Calculated properties

[r2SCAN+rVV10] ordered Rb0.5K0.5AlBr4 (space group R-3, #148): average volume per atom = 34 Å³ per atom
[r²SCAN] W4Cr3 (space group I4/mmm, #139): N(EF) with SOC = 0.30 per eV per atom, cohesive energy Ec including the spin-orbit interaction = 5.66 eV/atom